Computed values

Compound; Space group; Case; Theory; Result
orthorhombic PdTiSi2(010) surface; No. 26; film thickness 9.5 Å; PBEsol; "average nearest-neighbor distance ⟨d_NN⟩ 2.414 Å; z_max − z_min of the slab's atomic positions 8.808 Å; shortest interatomic distance 2.345 Å"
bridgmanite (MgSiO3); Pnma; (001) surface, 9.5 Å film; LDA; "average nearest-neighbor distance ⟨d_NN⟩ 1.804 Å; z_max − z_min of the slab's atomic positions 8.826 Å; shortest interatomic distance 1.656 Å"
rhombohedral Bi2Te3; No. 166; two-dimensional structure, N = 2 layers; r2SCAN+D3(BJ); "average nearest-neighbor distance ⟨d_NN⟩ 3.097 Å; height difference Δz between the highest and lowest atoms 18.02 Å; average layer spacing d_avg 10.49 Å"
tetragonal FeRuV2(110) surface; No. 123; film thickness 6.2 Å; PBEsol; "average nearest-neighbor distance ⟨d_NN⟩ 2.433 Å; z_max − z_min of the slab's atomic positions 4.207 Å; shortest interatomic distance 2.287 Å"
orthorhombic NbTaHfC3(010) surface; No. 44; film thickness 9.0 Å; PBEsol; "average nearest-neighbor distance ⟨d_NN⟩ 2.160 Å; z_max − z_min of the slab's atomic positions 6.800 Å; shortest interatomic distance 2.056 Å"
hcp Cu(10-11) surface; -; film thickness 9.8 Å; PBE; "average nearest-neighbor distance ⟨d_NN⟩ 2.539 Å; z_max − z_min of the slab's atomic positions 8.062 Å; shortest interatomic distance 2.523 Å"
rhombohedral ZnGaInO4(11-20) surface; No. 160; film thickness 8.4 Å; PBE; "average nearest-neighbor distance ⟨d_NN⟩ 1.967 Å; z_max − z_min of the slab's atomic positions 6.915 Å; shortest interatomic distance 1.868 Å"
tetragonal Hf2MgN3I(110) surface; No. 123; film thickness 4.5 Å; PBE; "average nearest-neighbor distance ⟨d_NN⟩ 2.223 Å; z_max − z_min of the slab's atomic positions 3.952 Å; shortest interatomic distance 1.999 Å"
rhombohedral BeGePAs(11-20) surface; No. 160; film thickness 5.7 Å; PBE; "average nearest-neighbor distance ⟨d_NN⟩ 2.231 Å; z_max − z_min of the slab's atomic positions 4.306 Å; shortest interatomic distance 2.148 Å"
L10 PtFe(110) surface; No. 123; film thickness 9.5 Å; PBEsol; "average nearest-neighbor distance ⟨d_NN⟩ 2.612 Å; z_max − z_min of the slab's atomic positions 7.523 Å; shortest interatomic distance 2.597 Å"
GeSiO4; C2221; (110) surface, 15.0 Å film; PBEsol; "average nearest-neighbor distance ⟨d_NN⟩ 1.658 Å; z_max − z_min of the slab's atomic positions 13.83 Å; shortest interatomic distance 1.613 Å"
tetragonal Al2GaAs3(100) surface; No. 119; film thickness 8.1 Å; PBE; "average nearest-neighbor distance ⟨d_NN⟩ 2.466 Å; z_max − z_min of the slab's atomic positions 6.606 Å; shortest interatomic distance 2.448 Å"
tetragonal MoWGe2Si2(110) surface; No. 99; film thickness 9.3 Å; PBE; "average nearest-neighbor distance ⟨d_NN⟩ 2.567 Å; z_max − z_min of the slab's atomic positions 7.323 Å; shortest interatomic distance 2.513 Å"
orthorhombic Ag7Ca2(001) surface; No. 63; film thickness 21.4 Å; PBE; "average nearest-neighbor distance ⟨d_NN⟩ 2.909 Å; z_max − z_min of the slab's atomic positions 19.10 Å; shortest interatomic distance 2.760 Å"
La2HgPbSi2; Imm2; (010) surface, 6.8 Å film; PBEsol; "average nearest-neighbor distance ⟨d_NN⟩ 2.773 Å; z_max − z_min of the slab's atomic positions 4.978 Å; shortest interatomic distance 2.461 Å"
tetragonal PtRh(101) surface; No. 123; film thickness 6.8 Å; PBE; "average nearest-neighbor distance ⟨d_NN⟩ 2.719 Å; z_max − z_min of the slab's atomic positions 4.507 Å; shortest interatomic distance 2.702 Å"
FeB-type HfSi; Pnma; (100) surface, 10.3 Å film; PBE; "average nearest-neighbor distance ⟨d_NN⟩ 2.562 Å; z_max − z_min of the slab's atomic positions 8.695 Å; shortest interatomic distance 2.442 Å"
monoclinic NiCoSi2(100) surface; No. 4; film thickness 13.4 Å; PBE; "average nearest-neighbor distance ⟨d_NN⟩ 2.285 Å; z_max − z_min of the slab's atomic positions 12.53 Å; shortest interatomic distance 2.214 Å"
tetragonal ThGe2(110) surface; No. 141; film thickness 7.1 Å; r²SCAN; "average nearest-neighbor distance ⟨d_NN⟩ 2.730 Å; z_max − z_min of the slab's atomic positions 6.050 Å; shortest interatomic distance 2.512 Å"
wurtzite GaAs(10-10) surface; No. 186; film thickness 13.8 Å; PBEsol; "average nearest-neighbor distance ⟨d_NN⟩ 2.424 Å; z_max − z_min of the slab's atomic positions 12.03 Å; shortest interatomic distance 2.360 Å"
orthorhombic PdPtSi2(100) surface; No. 31; film thickness 7.1 Å; PBEsol; "average nearest-neighbor distance ⟨d_NN⟩ 2.376 Å; z_max − z_min of the slab's atomic positions 5.238 Å; shortest interatomic distance 2.341 Å"
trigonal SnC(11-20) surface; No. 156; film thickness 3.6 Å; PBE; "average nearest-neighbor distance ⟨d_NN⟩ 1.855 Å; z_max − z_min of the slab's atomic positions 2.671 Å; shortest interatomic distance 1.270 Å"
Sc2ZnPb; P4/mmm; (110) surface, 9.8 Å film; PBEsol; "average nearest-neighbor distance ⟨d_NN⟩ 2.906 Å; z_max − z_min of the slab's atomic positions 8.197 Å; shortest interatomic distance 2.811 Å"
VReB4; P-6m2; (11-20) surface, 4.3 Å film; PBEsol; "average nearest-neighbor distance ⟨d_NN⟩ 1.843 Å; z_max − z_min of the slab's atomic positions 2.785 Å; shortest interatomic distance 1.664 Å"